* Cu(100) (clean surface), ordered monolayer of the phosphonic acid C12H27O3P (R-PO(OH)2 → RPO3H* + ½ H2, R = dodecyl), 3.94 molecules per nm², 1 per cell: rev-vdW-DF2 (remark: this kind of calculation missed its lab check; such tilts were far too large) chain tilt θ$_t$ away from the perpendicular to the surface 48 degrees